DFT results

## H-terminated GaN(0001), neutral Sb atom on N's site, 0.75 ML H coverage, 1.05 nm² surface cell
rev-vdW-DF2//r2SCAN+rVV10 results
remark: r2SCAN+rVV10 missed its lab check; includes a rearrangement of the surface; other bonds change too
E(layer 2) − E(layer 6): -5.15 eV